We ran DFT (PBEsol) on SrBeSbH [P3m1] and found that its enthalpy of formation is -0.6 eV atom⁻¹.

When cadmium orthogermanate [C2/m] (in the unit cell of Cd2HfO4) is calculated with r2SCAN+rVV10, the computed VBM–CBM gap is 0.6 eV. Experimentally, unstrained Cd2GeO4 (amorphous) has an optical gap of 3.4 eV.

When LuFClI [R3m] is calculated with HISS, the computed VBM–CBM gap is 4.4 eV.

We ran DFT (PBEsol) on Fr2PdH6 [Fm-3m] (external pressure of 3 GPa) and found that its minimum optical phonon frequency ω_min at the Γ point (imaginary modes negative) is 55.23 cm⁻¹, its mean electronic dielectric constant ε∞ is 3.382, its isotropically averaged refractive index n(λ → ∞) is 1.839 and its birefringence (ne − no) is 0.000.

When KBr2 [C2/m] (+4.5% biaxial strain in (100), no Poisson relaxation) is calculated with DFT (r2SCAN), the minimum optical phonon frequency ω_min at the Γ point (imaginary modes negative) is 28.69 cm⁻¹.

We ran r2SCAN+rVV10 on ordered Mg0.2Cd0.4Zn0.4O [R3m] (biaxially strained by +1% in the (10-10) plane) and found that its strain energy is 1.347 meV atom⁻¹ and its mean in-plane stress (negative in compression) is 1.639 GPa.

When ordered Sr0.75Ca0.25Br2 [I4/mmm] is calculated with HSE12s, the computed VBM–CBM gap is 5.3 eV.

We ran MACE-MPA-0 (machine-learned potential) on Mg2Ga [P4/nmm] and found that its enthalpy of formation is -0.1 eV atom⁻¹. Measurements on Mg2Ga (P-62c) find a formation enthalpy of -27.2 kJ/mol (derived from measured fusion and liquid mixing enthalpies, fusion and mixing calorimetry).

We ran HSEsol on NbCo3Al2 [P4/mmm] and found that its V/N is 12 A^3/atom.

We ran r2SCAN+rVV10 on La2MnO4 [I4/mmm] (at 16 GPa) and found that its computed VBM–CBM gap is 0.4 eV.

When Ti6RuTe2 [P-62m] is calculated with SCAN, the electronic density of states near the Fermi level (within about 0.2 eV) is 0.921 states/eV per atom.

We ran r2SCAN+D3(BJ)-ATM on SrCdOTe [P63mc] (in the unit cell of SrZnOTe) (remark: without LO-TO splitting) and found that its ω_max(Γ) is 554 cm⁻¹.

We ran DFT (r2SCAN) on ordered Mg0.25Zn0.75Te [Pm] (remark: without LO-TO splitting) and found that its ω_max(Γ) is 270 cm⁻¹.

When NaLaSe2 [R-3m] is calculated with DFT (r2SCAN), the minimum optical phonon frequency ω_min at the Γ point (imaginary modes negative) is 105.7 cm⁻¹, the mean electronic dielectric constant ε∞ is 5.302, the isotropically averaged refractive index n(λ → ∞) is 2.303 and the birefringence (ne − no) is -0.265.

When Mg2LaPd2 [I4/mmm] is calculated with hybrid DFT (HSE06), the enthalpy of formation is -0.8 eV atom⁻¹.

When W3Co [Pm-3n] is calculated with DFT (PBEsol), the electronic density of states near the Fermi level (within about 0.4 eV) is 1.117 states/eV per atom, the spin polarization P close to the Fermi level is -11.08 %, the highest Gamma-point phonon wavenumber of the calculated cell is 282.5 cm⁻¹ and the maximum site-projected spin moment is 0.822 μB.